Computed values

r2SCAN with half a core hole predicts that an O atom (neighbours Ga at 1.90 Å (which has 4 O), Ga at 1.93 Å (5 O), Ga at 2.01 Å (5 O), Zn at 2.05 Å (4 O); 2.34 Å from the defect) at an O vacancy (charge 0; the missing O was bonded to 1 In, 1 Ga and 2 Zn; nearest metals Zn at 1.7 Å, In at 1.7 Å, Zn at 1.8 Å, Ga at 2.4 Å and Ga at 3.6 Å) in amorphous In-Ga-Zn-O (In:Ga:Zn = 1:4:1) (remark: such values missed their lab check; a learned potential made the glass) has an O K-edge absorption onset shift relative to the same atom without the defect of -0.52 eV and a centre-of-gravity shift of the O K-edge absorption spectrum with respect to the same atom in the defect-free cell of -0.33 eV.

LAK with a full core hole on r2SCAN geometries predicts that an O atom (neighbours Zn at 1.92 Å (which has 3 O), Zn at 1.93 Å (4 O), Zn at 1.97 Å (4 O), Zn at 2.13 Å (5 O); 3.31 Å from the defect) at an O vacancy (charge +2; the missing O was bonded to 1 In and 3 Zn; nearest metals Zn at 2.3 Å, In at 2.4 Å, Zn at 2.8 Å, Zn at 2.9 Å and Zn at 3.0 Å) in amorphous In-Zn-O with In:Zn = 1:2 (remark: such values missed their lab check; a learned potential made the glass) has an O K-edge absorption onset shift relative to the same atom without the defect of -0.69 eV and a centre-of-gravity shift of the O K-edge absorption spectrum with respect to the same atom in the defect-free cell of -0.19 eV.

r2SCAN with half a core hole gives an O atom (neighbours Zn at 1.88 Å (which has 4 O), Zn at 1.91 Å (4 O), Zn at 1.93 Å (4 O); 2.98 Å from the defect) at an O vacancy (charge 0; the missing O was bonded to 2 In, 1 Ga and 1 Zn; nearest metals In at 2.3 Å, In at 2.4 Å, Zn at 2.5 Å, Ga at 3.0 Å and Zn at 3.2 Å) in amorphous In-Ga-Zn oxide (In:Ga:Zn = 2:1:3) (remark: such values missed their lab check; a learned potential made the glass) an O K-edge absorption onset shift relative to the same atom without the defect of -0.60 eV and a centre-of-gravity shift of the O K-edge absorption spectrum with respect to the same atom in the defect-free cell of -0.13 eV.

r2SCAN with half a core hole predicts that an O atom (neighbours Zn at 1.95 Å (which has 4 O), Zn at 2.04 Å (5 O), Zn at 2.05 Å (4 O), Zn at 2.11 Å (4 O); 1.92 Å from the defect) at an O vacancy (charge +2; the missing O was bonded to 4 Zn; nearest metals Zn at 1.9 Å, Zn at 2.0 Å, Zn at 2.1 Å, Zn at 2.5 Å and Zn at 2.9 Å) in amorphous In-Zn oxide (In:Zn = 1:5) (remark: such values missed their lab check; a learned potential made the glass) has an O K-edge absorption onset shift relative to the same atom without the defect of 0.17 eV and a centre-of-gravity shift of the O K-edge absorption spectrum with respect to the same atom in the defect-free cell of -0.26 eV.

r2SCAN with half a core hole gives an O atom (neighbours Zn at 1.97 Å (which has 4 O), In at 2.20 Å (5 O), In at 2.27 Å (7 O), In at 2.37 Å (6 O); 2.76 Å from the defect) at an O vacancy (charge +2; the missing O was bonded to 3 In; nearest metals In at 2.1 Å, In at 2.6 Å, In at 3.4 Å, In at 3.5 Å and In at 3.5 Å) in amorphous In-Zn oxide (In:Zn = 2:1) (remark: such values missed their lab check; a learned potential made the glass) an O K-edge absorption onset shift relative to the same atom without the defect of -0.43 eV and a centre-of-gravity shift of the O K-edge absorption spectrum with respect to the same atom in the defect-free cell of -0.19 eV.

r2SCAN with half a core hole gives an O atom (of a hydroxyl; neighbours In at 2.21 Å (which has 6 O), In at 2.25 Å (6 O), In at 2.30 Å (6 O); H at 1.018 Å; 1.02 Å from the defect) at interstitial H (charge +1; as a hydroxyl; nearest metals In at 2.5 Å, In at 2.6 Å, In at 2.6 Å, In at 2.7 Å and Ga at 2.8 Å) in amorphous In-Ga-Zn oxide (In:Ga:Zn = 4:1:1) (remark: such values missed their lab check; a learned potential made the glass) an O K-edge absorption onset shift relative to the same atom without the defect of 1.72 eV and a centre-of-gravity shift of the O K-edge absorption spectrum with respect to the same atom in the defect-free cell of 1.43 eV.

LAK with a full core hole on r2SCAN geometries gives an O atom (of a hydroxyl; neighbours In at 2.21 Å (which has 6 O), In at 2.23 Å (6 O), In at 2.29 Å (6 O); H at 0.972 Å; 0.97 Å from the defect) at interstitial H (charge +1; as a hydroxyl; nearest metals In at 2.6 Å, In at 2.6 Å, In at 2.6 Å, Ga at 2.7 Å and In at 2.8 Å) in amorphous In-Ga-Zn-O (In:Ga:Zn = 3:1:1) (remark: such values missed their lab check; a learned potential made the glass; includes a lasting rearrangement of the glass) an O K-edge absorption onset shift relative to the same atom without the defect of 1.91 eV and a centre-of-gravity shift of the O K-edge absorption spectrum with respect to the same atom in the defect-free cell of 0.58 eV.

r2SCAN with a full core hole predicts that an O atom (neighbours Zn at 1.91 Å (which has 4 O), In at 2.09 Å (5 O), In at 2.16 Å (6 O), Ga at 2.31 Å (4 O); 2.34 Å from the defect) at an O vacancy (charge 0; the missing O was bonded to 1 In, 1 Ga and 2 Zn; nearest metals In at 1.5 Å, Ga at 1.8 Å, Zn at 1.8 Å, Zn at 2.8 Å and Ga at 3.7 Å) in amorphous In-Ga-Zn oxide (In:Ga:Zn = 2:1:1) (remark: such values missed their lab check; a learned potential made the glass) has an O K-edge absorption onset shift relative to the same atom without the defect of -0.50 eV and a centre-of-gravity shift of the O K-edge absorption spectrum with respect to the same atom in the defect-free cell of -0.38 eV.

r2SCAN with half a core hole gives an O atom (of a hydroxyl; neighbours Zn at 1.97 Å (which has 4 O), Zn at 2.07 Å (4 O), In at 2.34 Å (6 O); H at 0.993 Å; 0.99 Å from the defect) at interstitial H (charge +1; as a hydroxyl; nearest metals Zn at 2.3 Å, Zn at 2.4 Å, Zn at 2.5 Å, Zn at 2.6 Å and In at 2.8 Å) in amorphous In-Ga-Zn oxide (In:Ga:Zn = 1:3:6) (remark: such values missed their lab check; a learned potential made the glass; includes a lasting rearrangement of the glass) an O K-edge absorption onset shift relative to the same atom without the defect of 1.87 eV and a centre-of-gravity shift of the O K-edge absorption spectrum with respect to the same atom in the defect-free cell of 1.88 eV.

r2SCAN with half a core hole predicts that an O atom (neighbours In at 2.00 Å (which has 4 O), In at 2.03 Å (5 O), In at 2.19 Å (5 O); 3.04 Å from the defect) at an O vacancy (charge +2; the missing O was bonded to 1 In and 2 Zn; nearest metals In at 2.4 Å, Zn at 2.4 Å, Zn at 2.7 Å, In at 3.6 Å and In at 3.7 Å) in amorphous In-Zn oxide (In:Zn = 5:1) (remark: such values missed their lab check; a learned potential made the glass) has an O K-edge absorption onset shift relative to the same atom without the defect of -0.73 eV and a centre-of-gravity shift of the O K-edge absorption spectrum with respect to the same atom in the defect-free cell of -0.20 eV.

r2SCAN with a full core hole gives an O atom (neighbours Zn at 1.89 Å (which has 3 O), In at 2.11 Å (5 O), In at 2.17 Å (5 O); 2.7 Å from the defect) at an O vacancy (charge 0; the missing O was bonded to 2 Ga and 1 Zn; nearest metals Ga at 1.4 Å, Ga at 1.6 Å, Zn at 2.2 Å, Ga at 3.3 Å and In at 3.3 Å) in low-density a-InGaZnO4 model with ρ = 5.24 g·cm⁻³ (remark: such values missed their lab check; a learned potential made the glass) an O K-edge absorption onset shift relative to the same atom without the defect of 0.06 eV and a centre-of-gravity shift of the O K-edge absorption spectrum with respect to the same atom in the defect-free cell of -0.09 eV.

r2SCAN with a full core hole predicts that an O atom (of a hydroxyl; neighbours Zn at 1.94 Å (which has 4 O), Zn at 2.08 Å (4 O), Zn at 2.12 Å (4 O); H at 0.967 Å; 0.97 Å from the defect) at interstitial H (charge +1; as a hydroxyl; nearest metals Zn at 2.4 Å, Zn at 2.6 Å, Zn at 2.6 Å, Zn at 2.6 Å and Zn at 2.7 Å) in amorphous Ga-Zn-O with Ga:Zn = 1:5 (remark: such values missed their lab check; a learned potential made the glass) has an O K-edge absorption onset shift relative to the same atom without the defect of 1.70 eV and a centre-of-gravity shift of the O K-edge absorption spectrum with respect to the same atom in the defect-free cell of 0.87 eV.

r2SCAN with half a core hole gives an O atom (neighbours Ga at 1.87 Å (which has 4 O), In at 2.15 Å (5 O), In at 2.18 Å (6 O); 2.6 Å from the defect) at an O vacancy (charge +2; the missing O was bonded to 1 In and 2 Ga; nearest metals Ga at 2.2 Å, In at 2.3 Å, Ga at 2.4 Å, Ga at 3.4 Å and Zn at 3.5 Å) in amorphous In-Ga-Zn-O (In:Ga:Zn = 2:3:1) (remark: such values missed their lab check; a learned potential made the glass) an O K-edge absorption onset shift relative to the same atom without the defect of 0.24 eV and a centre-of-gravity shift of the O K-edge absorption spectrum with respect to the same atom in the defect-free cell of -0.33 eV.

LAK with a full core hole on r2SCAN geometries predicts that an O atom (of a hydroxyl; neighbours Ga at 1.99 Å (which has 5 O), In at 2.25 Å (6 O), In at 2.28 Å (6 O); H at 1.008 Å; 1.01 Å from the defect) at interstitial H (charge +1; as a hydroxyl; nearest metals In at 2.6 Å, In at 2.6 Å, Ga at 2.6 Å, Ga at 2.7 Å and In at 3.0 Å) in amorphous In-Ga-Zn-O (In:Ga:Zn = 3:2:1) (remark: such values missed their lab check; a learned potential made the glass) has an O K-edge absorption onset shift relative to the same atom without the defect of 2.03 eV and a centre-of-gravity shift of the O K-edge absorption spectrum with respect to the same atom in the defect-free cell of 0.98 eV.

r2SCAN with half a core hole gives an O atom (neighbours Ga at 2.03 Å (which has 5 O), In at 2.08 Å (4 O), In at 2.14 Å (6 O); 2.39 Å from the defect) at an O vacancy (charge +2; the missing O was bonded to 4 In; nearest metals In at 2.2 Å, In at 2.4 Å, In at 2.6 Å, In at 2.7 Å and In at 3.5 Å) in amorphous In-Ga-O with In:Ga = 2:1 (remark: such values missed their lab check; a learned potential made the glass) an O K-edge absorption onset shift relative to the same atom without the defect of -0.48 eV and a centre-of-gravity shift of the O K-edge absorption spectrum with respect to the same atom in the defect-free cell of -0.50 eV.

r2SCAN with half a core hole gives an O atom (of a hydroxyl; neighbours Ga at 1.87 Å (which has 5 O), In at 2.19 Å (5 O); H at 0.978 Å; 0.98 Å from the defect) at interstitial H (charge +1; as a hydroxyl; nearest metals Ga at 2.4 Å, Ga at 2.5 Å, In at 2.7 Å, Ga at 2.8 Å and Ga at 3.0 Å) in amorphous In-Ga oxide (In:Ga = 1:5) (remark: such values missed their lab check; a learned potential made the glass) an O K-edge absorption onset shift relative to the same atom without the defect of 2.36 eV and a centre-of-gravity shift of the O K-edge absorption spectrum with respect to the same atom in the defect-free cell of 1.31 eV.

r2SCAN with a full core hole gives an O atom (neighbours Zn at 1.90 Å (which has 4 O), Zn at 2.02 Å (4 O), Zn at 2.04 Å (4 O), In at 2.07 Å (5 O); 2.38 Å from the defect) at an O vacancy (charge +2; the missing O was bonded to 2 In and 2 Zn; nearest metals Zn at 2.3 Å, Zn at 2.4 Å, In at 2.5 Å, In at 2.6 Å and Zn at 2.9 Å) in amorphous In-Zn oxide (In:Zn = 1:3) (remark: such values missed their lab check; a learned potential made the glass) an O K-edge absorption onset shift relative to the same atom without the defect of -0.17 eV and a centre-of-gravity shift of the O K-edge absorption spectrum with respect to the same atom in the defect-free cell of 0.14 eV.

r2SCAN with half a core hole gives a hydroxyl's O at interstitial H (charge +1) in amorphous In-Ga-Zn-O (In:Ga:Zn = 2:1:2) (remark: such values missed their lab check; a learned potential made the glass; some sites aren't minima in HSE06; some sites include a lasting rearrangement of the glass) an O K-edge XANES onset energy shift with respect to the same atom in the defect-free host, 28-site average of 1.97 eV, a shift of the O K-edge absorption threshold with respect to the same atom in the absence of the defect, minimum across 28 sites of 1.30 eV, an O K-edge absorption onset shift relative to the same atom without the defect, maximum over 28 sites of 2.91 eV, a SD (1σ) of the shift in O K-edge XANES onset energy over 28 sites of 0.47 eV, a shift of the O K-edge absorption onset relative to the same atom without the defect, mean over the 4 sites bonded to 2 In of 1.99 eV and a shift in the O K-edge absorption threshold from that of the same atom with no defect, average of the 3 sites with bonds to 2 indium and 1 gallium atoms of 1.78 eV.

LAK with a full core hole on r2SCAN geometries predicts that an O atom (neighbours Ga at 1.81 Å (which has 4 O), Zn at 1.93 Å (4 O), Ga at 1.93 Å (5 O); 3.43 Å from the defect) at an O vacancy (charge +2; the missing O was bonded to 2 Ga and 1 Zn; nearest metals Ga at 1.9 Å, Ga at 2.0 Å, Zn at 2.0 Å, Zn at 3.2 Å and Ga at 3.3 Å) in amorphous Ga-Zn oxide (Ga:Zn = 2:1) (remark: such values missed their lab check; a learned potential made the glass; includes a lasting rearrangement of the glass) has an O K-edge absorption onset shift relative to the same atom without the defect of -0.23 eV and a centre-of-gravity shift of the O K-edge absorption spectrum with respect to the same atom in the defect-free cell of 0.10 eV.

r2SCAN with half a core hole gives an O atom (neighbours Zn at 1.87 Å (which has 4 O), Zn at 1.97 Å (4 O), In at 2.03 Å (5 O); 3.18 Å from the defect) at an O vacancy (charge +2; the missing O was bonded to 2 In and 2 Zn; nearest metals In at 2.0 Å, In at 2.2 Å, Zn at 2.7 Å, Zn at 3.2 Å and Zn at 3.7 Å) in amorphous In-Ga-Zn oxide (In:Ga:Zn = 1:3:2) (remark: such values missed their lab check; a learned potential made the glass) an O K-edge absorption onset shift relative to the same atom without the defect of -0.11 eV and a centre-of-gravity shift of the O K-edge absorption spectrum with respect to the same atom in the defect-free cell of 0.39 eV.

LAK with a full core hole on r2SCAN geometries predicts that an O atom (of a hydroxyl; neighbours Zn at 1.97 Å (which has 4 O), Zn at 2.08 Å (5 O), Zn at 2.21 Å (5 O); H at 0.976 Å; 0.98 Å from the defect) at interstitial H (charge +1; as a hydroxyl; nearest metals Zn at 2.4 Å, Zn at 2.5 Å, Zn at 2.5 Å, Zn at 2.7 Å and In at 3.2 Å) in amorphous In-Ga-Zn-O (In:Ga:Zn = 1:1:4) (remark: such values missed their lab check; a learned potential made the glass) has an O K-edge absorption onset shift relative to the same atom without the defect of 1.66 eV and a centre-of-gravity shift of the O K-edge absorption spectrum with respect to the same atom in the defect-free cell of 0.75 eV.

r2SCAN with a full core hole gives an O atom (of a hydroxyl; neighbours Ga at 1.82 Å (which has 4 O), Ga at 1.97 Å (6 O); H at 0.979 Å; 0.98 Å from the defect) at interstitial H (charge +1; as a hydroxyl; nearest metals Ga at 2.3 Å, Ga at 2.4 Å, Ga at 2.5 Å, Ga at 2.5 Å and Ga at 3.1 Å) in amorphous Ga-Zn-O with Ga:Zn = 5:1 (remark: such values missed their lab check; a learned potential made the glass) an O K-edge absorption onset shift relative to the same atom without the defect of 1.87 eV and a centre-of-gravity shift of the O K-edge absorption spectrum with respect to the same atom in the defect-free cell of 0.86 eV.

r2SCAN with a full core hole predicts that an O atom (neighbours Zn at 1.90 Å (which has 4 O), Zn at 2.01 Å (4 O), Zn at 2.03 Å (4 O), In at 2.29 Å (5 O); 3.36 Å from the defect) at an O vacancy (charge +2; the missing O was bonded to 2 In and 2 Zn; nearest metals In at 2.1 Å, Zn at 2.4 Å, In at 2.6 Å, Zn at 2.8 Å and Zn at 2.8 Å) in amorphous In-Ga-Zn-O (In:Ga:Zn = 5:1:3) (remark: such values missed their lab check; a learned potential made the glass; includes a lasting rearrangement of the glass) has an O K-edge absorption onset shift relative to the same atom without the defect of -0.18 eV and a centre-of-gravity shift of the O K-edge absorption spectrum with respect to the same atom in the defect-free cell of 0.03 eV.

r2SCAN with a full core hole gives an O atom (neighbours Ga at 1.83 Å (which has 4 O), Ga at 1.89 Å (5 O), Ga at 2.14 Å (5 O); 1.59 Å from the defect) at an O vacancy (charge +2; the missing O was bonded to 3 Ga; nearest metals Ga at 1.4 Å, Ga at 2.0 Å, Ga at 2.3 Å, Ga at 2.7 Å and Ga at 3.3 Å) in am-Ga2O3 (remark: such values missed their lab check; a learned potential made the glass) an O K-edge absorption onset shift relative to the same atom without the defect of -0.97 eV and a centre-of-gravity shift of the O K-edge absorption spectrum with respect to the same atom in the defect-free cell of -0.03 eV.